First-principles data

Within transition-state theory on optB88-vdW//r²SCAN+rVV10, the reaction RuO4 → RuO3* + O* at a full inhibitor layer of methanethiol (bound by MeSH → CH3S* + ½ H2; 6.2 per nm²) on clean TiN(100) (1.78 nm² supercell, gas pressure 10 Pa) (remark: not checked against measurements; from a constrained structure, not a true saddle; includes a rearrangement of the surface; with estimated vibrations) is found to have a log10 of the reverse rate constant in s⁻¹ (250 °C) of 12.4.
Within rev-vdW-DF2//r²SCAN+rVV10, MoO2Br2 adsorbed on a full inhibitor layer of aniline (bound by aniline → C6H6N* + ½ H2; 2.7 per nm²), less one molecule per cell, on pristine W(110) (supercell area of 1.48 nm²) (remark: not checked against measurements) is found to have a molecular adsorption energy (negative if bound) of -5.27 eV.
The reaction [C4H9S]* + Y(MeCp)3 → MeCp* + [C4H9S]Y(MeCp)2 (Y(MeCp)3 = tris(methylcyclopentadienyl)yttrium) at a full inhibitor layer of butanethiol (bound by BuSH + OH* → C4H9S* + H2O; 3.3 per nm²), less one molecule per cell, on a-HfO2 (6.7 OH/nm²) (supercell area of 1.19 nm²) was studied in ωB97M-V//r²SCAN+rVV10 (remark: not checked against measurements; one patch of a glass that a learned potential made; the separated products may be too high), where its reaction energy (from the separated reactants to the separated products) equals 1.90 eV.
The reaction Mo(PhEt)2 → Mo(PhEt)* + PhEt (Mo(PhEt)2 = bis(ethylbenzene)molybdenum) on chlorine-functionalized SiO2(101) in the α-cristobalite phase with 4.9 Cl per nm² (supercell area of 1.63 nm²) was studied in r²SCAN+rVV10 (remark: this method missed its lab check on barriers; a higher saddle may lie on the way; a lower path may exist), where its activation barrier (from the adsorbed state) equals 2.55 eV and its transition-state energy (relative to the separated reactants) equals 1.90 eV.
MoO2Cl2 adsorbed on a full inhibitor layer of (dimethylamino)dimethyl(octyl)silane (bound by SiMe2(nOct)(NMe2) + H* → SiC10H23* + C2H7N; 2.7 per nm²) on amorphous Al2O3 with 7.2 OH per nm² (1.11 nm² cell) was studied in HSE06-D3(BJ)//r²SCAN+rVV10 (remark: not checked against measurements; one patch of a glass that a learned potential made; the slab has a lower form), where its molecular adsorption energy (negative if bound) equals -0.76 eV.
The reaction RuCpEt(CO)2 → C9H9O2Ru* + H* (by C-H scission; RuCpEt(CO)2 = dicarbonyl(cyclopentadienyl)(ethyl)ruthenium) on wurtzite CoO(0001) with 5.7 bridging OH per nm² (a model of cobalt's native oxide) (1.40 nm² cell) was studied in r²SCAN+rVV10 (remark: this method missed its lab check on barriers; a lower path may exist), where its activation barrier (from the adsorbed state) equals 1.26 eV and its transition-state energy (relative to the separated reactants) equals 0.39 eV.
The reaction C3H8ClSi* → CH2* + C2H6ClSi* at a full inhibitor layer of chlorotrimethylsilane (bound by SiMe3Cl → SiC3H8Cl* + ½ H2; 2.5 per nm²) on pristine Ru(0001) (supercell area of 1.57 nm²) was studied in transition-state theory on optB88-vdW//r²SCAN+rVV10 (remark: r2SCAN+rVV10 missed its lab check on layers' densities and losses; faster ways of decomposing weren't searched; some of the layer's molecules broke further as it was packed; the product can fall back, so it assumes a further step that takes 1 s; the products may lie far above their lowest places; with estimated vibrations), where its log10 of the net rate per site in s⁻¹, ignoring competing reactions (150 °C) equals 2.0, its log10 of the net rate per site in s⁻¹, ignoring competing reactions (250 °C) equals 1.4, its log10 of the net rate per site in s⁻¹, ignoring competing reactions (350 °C) equals 1.0 and its log10 of the net rate per site in s⁻¹, ignoring competing reactions (450 °C) equals 0.7.
The reaction Si(NCO)4 → Si(NCO)3* + NCO* at a full inhibitor layer of butanethiol (bound by BuSH → C4H9S* + ½ H2; 6.1 per nm²), less one molecule per cell, on bare Cu(111) (1.48 nm² cell, gas at 10 Pa) was studied in transition-state theory on optB88-vdW//r²SCAN+rVV10 (remark: not checked against measurements; a higher saddle may lie on the way; from a constrained structure, not a true saddle; with estimated vibrations), where its log10 of the rate constant of the reaction from the adsorbed state in s⁻¹ (250 °C) equals -17.1.
Within transition-state theory on optB88-vdW//r²SCAN+rVV10, H2 adsorbed on β-Si3N4(0001) with 6.0 OH and 6.0 NH per nm², carrying the product of O-H* + Ru(cymene)(chd) → O-Ru(cymene)(chd·H)* (1.50 nm² cell, gas at 10 Pa) (remark: not checked against measurements; the slab has a lower form) is found to have a log10 of the equilibrium fractional coverage by the intact molecule, ignoring reactions (250 °C) of -7.6.